Simulation summary

1. amorphous Ga-Zn-O with Ga:Zn = 2:1, Ga atom (bonded to 4 O at 1.83 to 1.90 Å) (the 2nd highest in coupling of 3 such), quenched structure 6, no defects: LAK on r²SCAN geometries (remark: such values missed their lab check; a learned potential made the glass) C_Q(⁷¹Ga) 12.6 MHz
2. amorphous In-Ga-O with In:Ga = 1:5, Ga atom (bonded to 4 O; to 5 O without the defect; 1.99 Å from the defect) at an O vacancy (charge +2; the missing O was bonded to 3 Ga; nearest metals Ga at 1.6 Å, Ga at 2.0 Å, Ga at 2.1 Å, In at 2.9 Å and Ga at 3.6 Å): LAK on r²SCAN geometries (remark: such values missed their lab check; a learned potential made the glass) C_Q(⁷¹Ga) -26.9 MHz
3. amorphous In-Ga oxide (In:Ga = 1:2), Ga atom (bonded to 4 O at 1.81 to 1.93 Å), defect-free, quenched sample 8: LAK on r²SCAN geometries (remark: such values missed their lab check; a learned potential made the glass) C_Q(⁷¹Ga) -26.8 MHz
4. a-Ga2O3, Ga atom (bonded to 4 O; 3.64 Å from the defect) at an O vacancy (charge 0; the missing O was bonded to 2 Ga; nearest metals Ga at 1.4 Å, Ga at 1.6 Å, Ga at 2.7 Å, Ga at 3.6 Å and Ga at 3.6 Å): LAK on r²SCAN geometries (remark: such values missed their lab check; a learned potential made the glass) C_Q(⁷¹Ga) 20.5 MHz
5. amorphous multicomponent oxide with In, Ga and Zn cations in a mole ratio of 1:4:1, Ga atom (bonded to 5 O at 1.89 to 2.06 Å), quenched structure 3, no defects: LAK on r²SCAN geometries (remark: such values missed their lab check; a learned potential made the glass; the sign means little, as η is near 1) C_Q(⁷¹Ga) -12.6 MHz
6. amorphous Ga-Zn-O with Ga:Zn = 5:1, Ga atom (bonded to 4 O; 3.09 Å from the defect) at an O vacancy (charge +2; the missing O was bonded to 3 Ga; nearest metals Ga at 2.2 Å, Ga at 2.5 Å, Ga at 2.6 Å, Ga at 3.1 Å and Zn at 3.1 Å): HSE06 on r²SCAN geometries (remark: such values missed their lab check; a learned potential made the glass) C_Q(⁷¹Ga) 14.1 MHz